According to r2SCAN, the (010) surface of Zr2IrPtSi2 [Pmn21] (13.1 Å film) has a surface energy of 2.46 J m-2. According to PBEsol, the (11-20) surface of Hf2Ta2CN3 [P-3m1] (4.6 Å film) has an electron work function of 4.00 eV.